1. PdMnO4 [P2/m, No. 10]: r2SCAN magnetic moment per atom 0.00 Bohr magnetons per atom
2. SnV2O7 [Pa-3]: HSE06 magnetic moment per atom 0.00 Bohr magnetons per atom
3. ordered Mg0.5Cd0.5Te [R3m, No. 160]: r2SCAN+rVV10 magnetic moment per atom 0.00 Bohr magnetons per atom
4. Fe4NaSb12 skutterudite: r2SCAN magnetic moment per atom 0.00 Bohr magnetons per atom